DFT results

Compound & System & Method & Remark & Calculated E$_g$ [eV] \\
\hline
RP-type layered perovskite Sr$_3$Hf$_2$O$_7$ & (001) film at 0% biaxial strain, space group Cmc21 & PBEsol & not checked against measurements & 4.20 \\